Calculated properties

crystal, system, method, remark, oxygen K-edge XAS onset (0.25 Mb cross-section threshold) [eV], "E_centroid (O K-edge XAS, 528–548 eV) [eV]", location of the 1st of 2 maxima in the O K-edge absorption cross-section [eV], energy position of oxygen K-edge XANES peak 2 of 2 [eV]
"a-InGaZnO4 (low density, 4.75 g/cc)", "O atom (neighbours Ga at 1.88 Å (which has 4 O), Ga at 1.95 Å (4 O), Ga at 2.02 Å (4 O); 1.68 Å from the defect) at an O vacancy (charge +2; the missing O was bonded to 1 In and 2 Ga; nearest metals Ga at 1.9 Å, Ga at 2.0 Å, In at 2.4 Å, Ga at 3.3 Å and Ga at 3.5 Å), broadening of 1 eV, energy axis shifted so the ZnO peak matches experiment", r2SCAN with a full core hole, such values missed their lab check; a learned potential made the glass, 532.28, 538.72, 535.0, 542.3